1. ZrO2:(In,Nb) in the polar Pca2₁ phase, on 6.25% and 6.25% of cation sites respectively, stress-free, one quasi-random Zr28In2Nb2O64 cell, uniform polarization reversal through the tetragonal structure: HSE06 on r2SCAN+rVV10 geometries (remark: not checked against measurements) polarization switching barrier 34.9 meV per formula unit
2. tetragonal (P42/nmc) phase of ZrO2 doped with Ba on 9.38% of cation sites, with 4.69% of the O sites vacant for charge compensation, stress-free, one quasi-random Zr29Ba3O61 cell: HSE06 on r2SCAN+rVV10 geometries (remark: not checked against measurements; the polar phase is strongly distorted; the tetragonal cell is distorted, and is tetragonal only on average) highest occupied level relative to that of the polar Pca2_1 phase, aligned at the anions -0.02 eV, CBM position referenced to the CBM of the polar Pca21 phase, using anion alignment -0.03 eV
3. amorphous InGaZnO4 of low density (5.53 g/cm³), In atom (bonded to 6 O; to 5 O without the defect; 2.75 Å from the defect) at interstitial H (charge -1; as a hydroxyl; nearest metals Zn at 2.4 Å, Ga at 2.4 Å, Ga at 2.5 Å, Ga at 2.6 Å and In at 2.7 Å): LAK on r2SCAN geometries (remark: such values missed their lab check, which had only other elements; a learned potential made the glass; metals trap two of the electrons, and in HSE06 such forms are almost never as stable as charge +1; includes a lasting rearrangement of the glass) indium-115 quadrupolar coupling C_Q -210 MHz
4. antiparallel-stacked SnS2 bilayer (interlayer sliding, AbC AcB → AbC BaC), under a vertical pressure of 1 GPa, sites lettered from the bottom, anions in capitals: r2SCAN+rVV10 (remark: not checked against measurements) formation energy of a shear domain wall within the FK model 0.915 eV/nm, tensile domain wall energy (Frenkel-Kontorova model) 1.488 eV/nm, tensile domain wall width (Frenkel-Kontorova model) 5.07 nm
5. AsGa in F-43m, #216, antiphase boundary with (110) as its boundary plane, after sliding sideways from the ideal structure, with 10×10²⁰ free holes per cm³: PBEsol on r2SCAN geometries (remark: not checked against measurements) fault energy per unit area 358 mJ/m²
6. interstitial H inside the layer in free-standing monolayer InSe: dielectric-dependent range-separated hybrid r2SCAN (remark: one charge is never the lowest in HSE06 (negative U); such values missed their lab check) (+1/0) CTL above the VBM 2.23 eV, (+1/0) CTL below the CBM 0.94 eV, vacuum-aligned ε(+1/0) -4.71 eV, (0/-1) CTL above the VBM 1.80 eV, (0/-1) CTL below the CBM 1.38 eV, vacuum-aligned ε(0/-1) -5.15 eV
7. exchange reaction SiHCl3(g) + AlCl3(g) → SiCl4(g) + AlHCl2(g): transition-state theory with Eckart tunneling on ωB97M-V//ωB97X-D3(BJ) (remark: not checked against measurements) log10(k∞/cm³ molecule⁻¹ s⁻¹) at 100 °C -27.1, log10(k∞/cm³ molecule⁻¹ s⁻¹) at 200 °C -24.5, log10(k∞/cm³ molecule⁻¹ s⁻¹) at 300 °C -22.8, log10(k∞/cm³ molecule⁻¹ s⁻¹) at 400 °C -21.6
8. Y–Ce co-doped polar o-phase HfO2 (Pca2_1) with Y on 12.5% and Ce on 6.25% of cation sites, compensated by vacancies on 3.12% of O sites, stress-free, one quasi-random Hf26Y4Ce2O62 cell, single domain, axis 1 the long one and 3 along the polarization as counted from fluorite: DFT-LDA (remark: not checked against measurements; the polar phase is strongly distorted) piezoelectric modulus d33 -1.2 pm/V, piezoelectric modulus d31 1.1 pm/V, piezoelectric modulus d32 -2.0 pm/V, piezoelectric modulus d15 5.6 pm/V, piezoelectric modulus d24 6.6 pm/V, substrate-clamped piezoelectric response d33,f along c -1.58 pm/V
9. Al2Cu in I4/mcm, #140, (001) facet, outer planes as cut: Al4/Cu2/Al4/Cu2 at depths of 0.0/1.2/2.4/3.7 Å, axes: 6.0 × 6.0 × 4.9 Å: r2SCAN+rVV10//rev-vdW-DF2 (remark: not checked against measurements) work function 3.99 eV
10. gaseous Ga(acac), name: (acetylacetonato)gallium: CCSD(T)//ωB97X-D3(BJ) (remark: not checked against measurements) first vertical ionization energy 8.67 eV, IE_ad 7.95 eV, EA_ad 0.30 eV, vertical detachment energy (VDE) of the anion 0.58 eV
11. monoclinic ZrO2(-111), hydroxylated (4.5 bridging OH per nm²), reaction Ru(tmm)(CO)3 → Ru(tmm)(CO)2* + CO (Ru(tmm)(CO)3 = tricarbonyl(trimethylenemethane)ruthenium) at a full inhibitor layer of acetic acid (bound by AcOH + OH* → C2H3O2* + H2O; 4.5 per nm²), less one molecule per cell,, 1.33 nm² cell, gas at 10 Pa: transition-state theory on optB88-vdW//r2SCAN+rVV10 (remark: not checked against measurements; no saddle was found; the products lie above the transition state; with estimated vibrations) log10 of the reactive sticking probability at 250 °C -13.2
12. elementary step CHCHCHC* + * → CHCHC* + CH* on Ru(10-11): r2SCAN+rVV10//rev-vdW-DF2 (remark: the same calculation in rev-vdW-DF2 missed its lab check) activation energy (Ea) relative to the adsorbed reactant state 0.78 eV
13. near-surface diffusion of H deeper into Al/Ir-terminated IrAl(110), 2.0 H atoms/nm², from its most stable site up to 2.15 Å deep to that 2.15 to 4.3 Å deep: rev-vdW-DF2 (remark: not checked against measurements) overall electronic energy barrier (w/o ZPVE) 0.81 eV, change in the energy barrier on including zero-point energy 0 eV, rate prefactor ν at 300 °C 9.7e+12 s⁻¹
14. Si3≡Si• dangling bond near the HfSiO4/Si(001) interface, 0.5 Å into the Si from interface 2, the lower (001) face of Si against HfSiO4, total charge 0, reaction: Si• + H2 → Si-H + H: r²SCAN (remark: one path at one site in one model; the released atom ends up bonded, not free; an end point may not be fully relaxed; more than one step, with one saddle converged; the path dips below its end; only H's modes are counted; the same calculation in HSE06 missed its lab check) ΔZPE of the forward barrier for H -0.145 eV, ZPE correction to the forward barrier (D) -0.103 eV, ZPE(transition state) − ZPE(final state) for hydrogen -0.209 eV, ΔZPE of the reverse barrier with deuterium -0.148 eV, zero-point energy contribution to ΔE of reaction, with hydrogen 0.064 eV, ΔZPE of reaction for D 0.045 eV
15. gas-phase dissociative ionization e⁻ + AlH3(PMe3) → AlH3 + PMe3⁺ + 2 e⁻: PBE0-D3(BJ)//ωB97X-D3(BJ) (remark: not checked against measurements) thermodynamic energy threshold E_thr at 0 K 8.82 eV
16. amorphous SiO2 with 4.1 OH/nm², reaction O-H* + RuCp2 → O-Ru(C5H5)* + CpH (RuCp2 = bis(cyclopentadienyl)ruthenium) at a full inhibitor layer of butylphosphonic acid (bound by BuPO3H2 + OH* → PC4H10O3* + H2O; 3.4 per nm²), 1.45 nm² cell, gas at 10 Pa: transition-state theory on ωB97M-V//r2SCAN+rVV10 (remark: not checked against measurements; a structure isn't fully relaxed; from a constrained structure, not a true saddle; one patch of a glass that a learned potential made; the final products' energy is unknown; the slab has a lower form; with estimated vibrations) base-10 logarithm of the per-site net rate in s⁻¹ at 150 °C, assuming no competing reactions -73.8, base-10 logarithm of the per-site net rate in s⁻¹ at 250 °C, assuming no competing reactions -59.9, base-10 logarithm of the per-site net rate in s⁻¹ at 350 °C, assuming no competing reactions -50.4
17. H3PO4-assisted Si(NH2)2F-N(SiH3)2 + H2O reaction (aqueous Si–N cleavage, silicon nitride cluster model), 3 further explicit waters, etchant at 1 mol/L, associative path: PBE0-D3(BJ)/SMD//B3LYP-D4 (remark: this method missed its lab check; the change with temperature is unreliable; ωB97M-V's Si-N barriers are far below those from measured etch rates) log10 of the pseudo-first-order Eyring rate constant per bond in s⁻¹ at 80 °C and 1 mol/L etchant 7.6, log10 of the pseudo-first-order Eyring rate constant per bond in s⁻¹ at 160 °C and 1 mol/L etchant 6.7
18. GeSi3 in P-4m2, Mo on Si's site, an ordered alloy, on the 1c site with 4 Si neighbours at a mean 2.36 Å, in the growth that favours it most, with chemical potentials relative to the elements of -1.41 eV for Mo and 0 eV for Si: r2SCAN with HSE06 band edges (remark: not checked against measurements) defect formation energy at the valence band maximum (q = +2) 5.02 eV, defect formation energy at the valence band maximum (q = +1) 4.67 eV, defect formation energy at the valence band maximum (q = 0) 4.17 eV, defect formation energy at the valence band maximum (q = -1) 5.02 eV, E_form (EF at midgap) 4.17 eV
19. bare Mo(110) slab, reaction Hf(NMe2)4 → Hf(NMe2)3* + NMe2* (Hf(NMe2)4 = tetrakis(dimethylamido)hafnium) at a full inhibitor layer of butanal (bound by butanal → C4H7O* + ½ H2; 5.9 per nm²), 1.54 nm² cell, gas at 10 Pa: transition-state theory on rev-vdW-DF2//r2SCAN+rVV10 (remark: not checked against measurements; from a constrained structure, not a true saddle; the final products' energy is unknown; with estimated vibrations) base-10 logarithm of the per-site net rate in s⁻¹ at 150 °C, assuming no competing reactions -71.6, base-10 logarithm of the per-site net rate in s⁻¹ at 250 °C, assuming no competing reactions -59.1, base-10 logarithm of the per-site net rate in s⁻¹ at 350 °C, assuming no competing reactions -50.6
20. the first transition state in the aqueous cleavage of the Si-Ge bond of Si(SiH3)2(OH)-GeH3 (a cluster model of SiGe) by water, 3 further explicit waters, in pure water, direct path with no adduct; at this point: Si-O forms, Si-Ge breaks and H transfer: B3LYP-D4/C-PCM Si(central)–Ge(leaving) bond length 2.661 Å, modulus of the imaginary frequency ωi 366 cm⁻¹, length of the partially formed Si-O bond 1.855 Å, ∠(incoming group···central atom–leaving group) 177 °
21. bare Cu(111) slab, reaction HfCpCl3 → Hf(C5H5)Cl2* + Cl* (HfCpCl3 = trichloro(cyclopentadienyl)hafnium) at a full inhibitor layer of acetylacetone (enol) (bound by Hacac → C5H7O2* + ½ H2; 2.7 per nm²), less one molecule per cell,, 1.48 nm² cell: optB88-vdW//r2SCAN+rVV10 (remark: not checked against measurements; the inhibitors move aside, over an unknown barrier) apparent activation energy relative to the separated reactants -0.77 eV, energy barrier with respect to the adsorbed state 0.10 eV, change in transition-state energy on inhibition, inhibited minus uninhibited, most favourable site on each surface -0.13 eV, reaction energy from the separated reactants to the adsorbed products -0.92 eV
22. corundum (Al2O3), substitutional indium on the aluminum site, charge +1, spin 1/2, about C1 symmetry, nucleus: Al with 6 O at 1.82 to 1.96 Å, 1.95 Å from the atom with the most spin: DD-PBE0 on HSE06 geometries integrated spin magnetization in the atom's Voronoi volume -0.004 electrons
23. aqueous-phase [Cu(CN)2(H2O)2]−, roughly seesaw, singlet, ligand bound by 2 C; ligand, in any protonation state: cyanide: ωB97M-V/SMD//B3LYP-D4 with 12 explicit outer waters net IAO charge on the outer-sphere waters -0.09 e
24. gas-phase dissociative electron attachment e⁻ + GaMeBr2 → GaBr2 + CH3⁻: B2GP-PLYP-D3(BJ)//ωB97X-D3(BJ) (remark: not checked against measurements) thermodynamic energy threshold E_thr at 0 K 3.11 eV